First-principles data

[MACE-MPA-0 (machine-learned potential)] lanthanum platinum bismuthide (LaPtBi) (space group P-6m2, hexagonal), at a pressure of 2 GPa: volume per atom = 26.2 A^3/atom
[PET-OMAD-S (machine-learned potential)] ZnSnPbBr6 (space group P312, trigonal), at a pressure of 8 GPa: volume per atom = 25.7 A^3/atom